Q: What does HSE06 on r2SCAN geometries give for an O atom (bonded to 1 In, 1 Ga and 2 Zn; 2.65 Å from the defect) at an O vacancy (charge 0; the missing O was bonded to 2 In, 1 Ga and 1 Zn; nearest metals Ga at 2.0 Å, Zn at 2.5 Å, In at 2.6 Å, In at 2.9 Å and Zn at 3.3 Å) in reduced-density amorphous InGaZnO4 (ρ = 4.75 g cm⁻³) (remark: such values missed their lab check; a learned potential made the glass)?
A: The ¹⁷O quadrupolar coupling constant C_Q is -2.55 MHz.